As-site-doped InAs (F-43m) with 5.6×10²⁰ Te atoms per cm³ (3.12% of that sublattice), non-SOC calculation, ordered array of charge-neutral dopants, undoped r2SCAN+rVV10 cell parameters; r2SCAN (remark: not checked against measurements); ratio of free-electron concentration to dopant concentration 1
tetragonal dititanium nitride [P4₂/mnm], Ag diffusion via vacancies, replacing titanium, with a titanium-site vacancy as its partner; optB86b-vdW on r2SCAN geometries (remark: not checked against measurements; activation energies built on it missed their lab check); E_m along [001] 2.47 eV; upper bound on the 3D migration barrier 2.61 eV; highest saddle-point energy for solute jumps, relative to the most stable solute–vacancy pair 0.71 eV
amorphous indium zinc oxide with an atomic In:Zn ratio of 1:1, O atom (neighbours Zn at 1.92 Å (which has 4 O), Zn at 1.95 Å (4 O), Zn at 1.97 Å (3 O), In at 2.28 Å (6 O); 3.37 Å from the defect) at an O vacancy (charge +1; the missing O was bonded to 1 In and 2 Zn; nearest metals Zn at 1.7 Å, Zn at 2.0 Å, In at 2.4 Å, In at 3.4 Å and Zn at 3.6 Å); HSE06 on r2SCAN geometries (remark: a learned potential made the glass; the structure isn't a minimum in HSE06; it may ionize in a larger cell; this form is never the stable one in HSE06); integrated s spin density within the atom's PAW sphere 0.005 electrons; l = 1 projected spin population in the atom's PAW augmentation sphere 0.045 electrons
dissociative (e,2e) ionization of gas-phase InH(OH₂) to H₂O⁺ and neutral InH; B2GP-PLYP-D3(BJ)//ωB97X-D3(BJ) (remark: not checked against measurements); 0 K thermochemical limit for the reaction 12.74 eV
otherwise H-covered Si(001)-2×1, reaction P(SiH3)3(g) → P(SiH3)2* + SiH3* (dissociative adsorption) at the two atoms of one dimer (bare Si and bare Si), 2.36 nm² cell; HSE06-D3(BJ)//r2SCAN+rVV10 with a ωB97M-V cluster correction (remark: not checked against measurements); E_ads before reaction (negative = bound) -1.61 eV; reaction energy relative to the separated reactants -2.87 eV
surface decomposition of CH₂NH₂* to CHNH₂* + H* on the Si termination of TiSi₂(111) in the C54 phase; optB88-vdW//rev-vdW-DF2 (remark: the same calculation in rev-vdW-DF2 missed its lab check); E_TS − E_IS, with the adsorbed reactant as initial state 1.05 eV
amorphous InGaZnO4 of low density (5.24 g/cm³), O atom (bonded to 2 In and 1 Zn; 3.68 Å from the defect) at an O vacancy holding two H (charge 0; as two H on metals; the missing O was bonded to 2 Ga and 2 Zn; nearest metals Ga at 1.8 Å, Zn at 2.1 Å, Ga at 2.7 Å, Zn at 2.7 Å and Zn at 3.6 Å); LAK on r2SCAN geometries (remark: such values missed their lab check; a learned potential made the glass; includes a lasting rearrangement of the glass); C_Q (e²qQ/h) of ¹⁷O 3.09 MHz
cyclo-CCCCHCH(O)CH_ads at the Mo(110) surface; rev-vdW-DF2 (remark: some starts fell apart, so it may be short-lived); shortest adsorbate-to-substrate O–Mo bond distance 2.12 Å; shortest adsorbate-to-substrate C–Mo bond distance 2.15 Å; d(O–C) in the adsorbate 1.49 Å; longest C–C bond in the adsorbed species 1.53 Å
tetragonal hafnium silicon telluride [P4/nmm], r2SCAN-relaxed structure; HSE06 (remark: without dispersion, so weakly bound layers or chains may lie too far apart); mean Fermi velocity v_F 8.86 ×10⁵ m/s
Y-doped wurtzite GaN with Y on 16.7% of cation sites, (0001) epitaxial film, +1% biaxial strain, alloy modeled by one Ga₄₀Y₈N₄₈ SQS; LDA (remark: the same calculation in r2SCAN+rVV10 missed its lab check); electronic dielectric constant in the basal plane 6.19; out-of-plane optical dielectric constant (parallel to c) 6.24
cubic La₃Al [Pm3̄m], r2SCAN-relaxed structure; HSE06 + Boltzmann transport with a constant mean free path (remark: not checked against measurements; the lattice has imaginary phonons at 295 K in one or more functionals); three-axis average of the transverse orbital MR at a field-mean free path product of 100 T nm 1.7 %; three-axis average of the transverse orbital MR at a field-mean free path product of 1000 T nm 40 %; longitudinal orbital magnetoresistance Δρ/ρ at Bℓ = 100 T nm, averaged over three axes 1.3 %; longitudinal orbital magnetoresistance Δρ/ρ at Bℓ = 1000 T nm, averaged over three axes 27 %
gaseous TiF4, name: titanium tetrafluoride; r2SCAN-D4//ωB97X-D3(BJ) (remark: not checked against measurements); adiabatic ionisation potential (AIP) 14.32 eV; vertical electron affinity EA_v 0.40 eV; adiabatic EA 1.15 eV; anion vertical detachment energy 2.02 eV